Simulation summary

compound  symmetry  system  functional  remark  result
amorphous 1:3:6 indium-gallium-zinc oxide  -  Zn atom (with a share of the trapped electrons; neighbours O at 1.98 and 2.07 Å; H at 1.69 Å; nearest metal Ga at 2.58 Å; 1.67 Å from the defect) at an O vacancy with one H 2.9 Å away (charge -1; as H on metal; the missing O was bonded to 1 Ga and 3 Zn; the metals nearest to the vacant site are Zn at 1.7 Å, Ga at 1.7 Å, Zn at 1.7 Å, Zn at 2.6 Å and Zn at 2.9 Å)  HSE06 on r²SCAN geometries  such values missed their lab check; a learned potential made the glass; metals trap two of the electrons, and in HSE06 such forms are almost never as stable as charge +1  ⁶⁷Zn NMR quadrupolar coupling parameter C_Q 17.3 MHz; EFG asymmetry parameter η 0.62
Mo$_{2}$C  Pbcn, no. 60  Rh impurity, chemical potentials bounded by the elemental phases or spontaneous vacancy formation, competing compounds not considered  RPBE on r²SCAN geometries  the same calculation in r2SCAN missed its lab check  equilibrium activation energy Q for diffusion via Mo vacancies in the Mo-rich limit, measured from its lowest-energy site 4.78 eV; Q (V_Mo mechanism, equilibrium, C-rich, from the most stable site) 4.51 eV
gaseous TiCl(NMe2)2  -  name: chlorobis(dimethylamido)titanium  G0W0@ωB97X-D3(BJ)//ωB97X-D3(BJ)  not checked against measurements  binding energy of occupied level 7, counted from the highest, with levels of like energy grouped 12.0 eV; binding energy of occupied level 8, counted from the highest, with levels of like energy grouped 12.0 eV; binding energy of occupied level 9, counted from the highest, with levels of like energy grouped 13.1 eV; binding energy of occupied level 10, counted from the highest, with levels of like energy grouped 13.4 eV; binding energy of occupied level 11, counted from the highest, with levels of like energy grouped 14.0 eV; binding energy of occupied level 12, counted from the highest, with levels of like energy grouped 15.3 eV
2H-MoS2  P63/mmc  Ti on Mo's site, net spin 0 μB at charge 0 and 1 μB at charge -1  r²SCAN  this method missed its lab check  acceptor level (0/-) above E$_{v}$ 0.08 eV; acceptor level (0/-) below E$_{c}$ 0.91 eV
hydroxylated (0001) surface of hexagonal La$_{2}$O$_{3}$ with 10.0 OH groups per square nanometer  -  band of the O-H stretch of OH bonded to three La (7 modes per cell), 1.2 nm² surface cell  r²SCAN+rVV10  not checked against measurements; one of several forms of this termination  I$_{IR}$ per cell (E ⊥ surface) 42 km/mol
one extra Ag atom in amorphous SiC:H containing 42% H  -  for q = 0, averaged over cells with only the lowest-energy site of each counted  PBEsol on r²SCAN geometries  not checked against measurements; the glass is a bond-switching model  insertion energy relative to bulk Ag 2.24 eV; solution energy (atomic Ag reference) -0.85 eV
reaction SiCl* → Cl* + Si* on Si-terminated NiSi2(111) precovered with 15.6 Si per nm²  -  supercell area of 1.15 nm²  RPBE//rev-vdW-DF2  the barrier may be too high, as the path starts above the reactants' lowest state  change in apparent activation energy relative to the clean surface, both measured from the gas phase 0.92 eV
thermal atomic layer deposition of NiAl on the Al-terminated NiAl(100) surface from Ni(CH2CHCH2)Cp, followed by Al(CH$_{3}$)$_{2}$Cl and then H$_{2}$  -  doses: 10 Pa for 2 s then 100 Pa for 10 s then 100 Pa for 10 s, with 5 s purges  a mean-field microkinetic model on r²SCAN+rVV10//rev-vdW-DF2 (worse than guessing on published processes)  this model missed its lab check; growth from the precursor alone may be false; the precursor already loosens a ligand as it lands; the model has no sink for the precursor's carbon, so any that stays limits growth; saturation is unsure, as dense layers rebuild the surface; the cycles deposit an excess of the co-reactant's metal, off the film's composition, with solid C favoured; the co-reactant alone keeps depositing its own metal  net Al atom uptake per ALD cycle at 400 °C 150 atoms/nm²; net Ni atom uptake per ALD cycle at 400 °C 2.4 atoms/nm²